Computed values

| Compound | Space group | Case | Theory | Result |
|---|---|---|---|---|
| GeSe | - | 2D form | DFT-HSE06 | conduction band minimum below the vacuum level 3.2 eV |
| TiRuSi(001) surface | Pnma, orthorhombic | 10.9 Å film | PET-OMat-S (machine-learned potential) | surface energy per unit area 2.2 J m-2 |
| ordered Sn0.25Si0.75 | P3m1, trigonal | Ga at the Sn position, 1 in 9 | DFT (LDA) | substitution energy E_sub -0.3 eV |
| CdCoBr4 | - | 2D form | DFT (LDA) | magnetization M 0.5 μB per atom |